## α-MoSi2, substitutional W on the Mo site
DFT (PBEsol) results
remark: not checked against measurements
defect relaxation volume: 0.3 Å^3
strain derivative of the formation energy under tensile biaxial strain in the (001) plane: -10 meV/%
strain coefficient of the formation energy for uniaxial stress along [100], tension positive: -4 meV/%

## substitutional Cl on the Se site in freestanding 2H-MoSe2 monolayer
dielectric-dependent range-separated hybrid r²SCAN results
remark: such values missed their lab check
(+1/0) level relative to the valence band maximum: 1.48 eV
(+1/0) level's depth below the conduction band minimum: 0.96 eV
ε(+1/0) vs. vacuum: -4.51 eV
(0/-1) level relative to the valence band maximum: 2.22 eV
(0/-1) level's depth below the conduction band minimum: 0.21 eV
ε(0/-1) vs. vacuum: -3.76 eV

## Hf0.5Zr0.5O2 (polar orthorhombic Pca2₁) doped with Gd on 6.25% of the cation sublattice and charge-balanced by vacancies on 1.56% of O sites, (001) film at +1% biaxial strain, one quasi-random Hf15Zr15Gd2O63 cell, uniform polarization reversal with oxygen crossing the cation planes, through Pbcm
r²SCAN+rVV10 results
remark: this method missed its lab check; real films switch at far lower fields
intrinsic coercive field from max. dE/dP along the path, forward switching: 16.6 MV/cm
intrinsic coercive field for backward switching, from the steepest slope of the energy path: 15.9 MV/cm

## GaN, Co interstitial, charge +2, spin 3/2, about C3v symmetry, nucleus: Ga with 4 N at 1.93 to 2.00 Å, 4.03 Å from the atom with the most spin, mean of 3 alike
PBEsol on HSE06 geometries results
nuclear quadrupole coupling constant (NQCC) of gallium-69: 19.9 MHz
N↑ − N↓ in the atom's Voronoi cell: 0.018 electrons

## the reaction Rh(acac)(CO)2* → Rh(CO)2* + acac* on Rh(111) precovered with 5.1 O per nm², 1.57 nm² cell, acac: acetylacetonate
rev-vdW-DF2 results
remark: this method missed its lab check on clean surfaces' barriers; the barrier may be too high, as the path starts above the reactants' lowest state
activation barrier relative to the adsorbed reactant: 1.41 eV
TS energy vs. gas-phase reactant: -1.14 eV
TS energy shift, covered minus clean surface, gas-referenced: 1.18 eV

## reaction TiCpNCl2* → TiCpNCl* + Cl* on N/Ti-terminated TiN(100)
harmonic transition-state theory on r²SCAN+rVV10//rev-vdW-DF2 results
remark: the same calculation in rev-vdW-DF2 missed its lab check on barriers
log10 k_fwd (s⁻¹) at 200 °C: 6.0
log10 k_fwd (s⁻¹) at 300 °C: 7.0
log10 k_fwd (s⁻¹) at 400 °C: 7.8
log10 of the reverse rate coefficient in s⁻¹ per surface site at 300 °C, for unit coverages of the reacting species: 4.6

## amorphous indium gallium oxide with an atomic In:Ga ratio of 1:2, Ga atom (bonded to 4 O; 3.04 Å from the defect) at an O vacancy holding two H (charge +2; as one H on metal and a hydroxyl; the missing O was bonded to 4 Ga; nearest metals Ga at 1.8 Å, Ga at 2.0 Å, Ga at 2.2 Å, Ga at 2.2 Å and Ga at 3.3 Å)
r2SCAN meta-GGA results
remark: such values missed their lab check; a learned potential made the glass
⁷¹Ga NMR quadrupolar coupling parameter C_Q: 11.6 MHz
quadrupolar asymmetry: 0.38

## the transition state of the gas-phase ligand exchange InCp + Al(CH3)3 → In(CH3) + Al(CH3)2Cp, singlet path
ωB97X-D3(BJ) results
r(In–C) for the bond being broken: 3.87 Å
In–C Mayer BO (bond being broken): 0.00
r(Al–C) for the bond being broken: 4.09 Å
Al–C Mayer BO (bond being broken): 0.00
r_In–C (forming bond): 2.22 Å
Mayer bond order of the developing indium–carbon bond: 0.97

## dissociative (e,2e) reaction of gas-phase TaHCl3 leading to neutral TaCl3 and the H⁺ ion
PBE0-D3(BJ)//ωB97X-D3(BJ) results
remark: not checked against measurements; a ground state's spin is unsure
thermochemical reaction threshold ΔE(0 K): 16.43 eV

## Co/Si-terminated CoSi2(110) with adsorbed SiF4
RPBE//rev-vdW-DF2 results
remark: the same calculation in rev-vdW-DF2 missed its lab check
E_ads (negative if bound): 0.07 eV
formation energy w.r.t. HF(g) + SiH4(g) + H2(g): -4.56 eV

## HfO2, polar orthorhombic Pca21 structure, O sublattice 1.56% vacant with no charge compensation, stress-free, Hf32O63 cell, uniform polarization reversal with oxygen crossing the cation planes, through Pbcm
r²SCAN+rVV10 results
remark: this method missed its lab check; real films switch at far lower fields
intrinsic coercive field from max. dE/dP along the path, forward switching: 17.0 MV/cm
intrinsic coercive field for backward switching, from the steepest slope of the energy path: 17.1 MV/cm

## OH-terminated amorphous Al2O3 (7.2 OH nm⁻²), MoCl5 adsorbed on a full inhibitor layer of ethanethiol (bound by EtSH + OH* → C2H5S* + H2O; 4.5 per nm²), less one molecule per cell,, 1.11 nm² cell
optB88-vdW//r²SCAN+rVV10 results
remark: not checked against measurements; one patch of a glass that a learned potential made; the slab has a lower form
molecular adsorption energy (negative if bound): -1.55 eV

## fluorinated monoclinic HfO2(-111), with 18.3 F per nm², O atom (bonded to Ru, and to Hf of the surface) of intact adsorbed RuO4, coverage 0.76 per nm²
PBEsol ΔSCF on r²SCAN+rVV10 geometries results
remark: not checked against measurements; the surface is metastable, as it has a lower form; a bond of the surface opens; less sure, as electrons probably drifted into a level that the hole pulls down
O 1s core-level shift (CLS) from the line of O bound to Ru in gas-phase RuO4: -0.32 eV

## InGaZnO4 in the amorphous state, O atom (bonded to 1 In, 1 Ga and 2 Zn; 3.68 Å from the defect) at an O vacancy (charge +2; the missing O was bonded to 2 In and 1 Zn; nearest metals Zn at 2.0 Å, In at 2.1 Å, In at 2.3 Å, Zn at 2.7 Å and Zn at 3.1 Å)
r2SCAN meta-GGA results
remark: such values missed their lab check; a learned potential made the glass; the sign means little, as η is near 1
¹⁷O QCC (C_Q): 2.30 MHz
quadrupolar asymmetry: 0.99

## ZnO, substitutional K on the Zn site, charge -1, atom: O with 3 Zn at 1.90 to 1.91 Å and 1 K at 2.42 Å, 2.4 Å from the defect
r²SCAN ΔSCF results
remark: such values missed their lab check
O 1s XPS chemical shift relative to the defect-free host: -1.22 eV
initial-state component of the oxygen 1s XPS chemical shift, referenced to the defect-free host: -1.36 eV
final-state term of the O 1s CLS (referenced to the defect-free bulk): 0.14 eV

## fluorinated β-Ga2O3(010), with 11.6 F per nm², ligand transfer F* + Hacac → acac* + HF, which hands acac to a top Ga atom (originally bonded to 3 F and 2 O), 1.37 nm² cell
r²SCAN+rVV10 results
remark: not checked against measurements; the surface is metastable, as it has a lower form
adsorption energy before reaction (negative if bound): -2.06 eV
E_rxn, isolated reactants to isolated products: -0.84 eV
ΔE from separated reactants to adsorbed products, prior to desorption: -1.61 eV
desorption energy of the product molecule: 0.77 eV
E_rxn for the most stable form of the surface found, isolated reactants to isolated products: -1.06 eV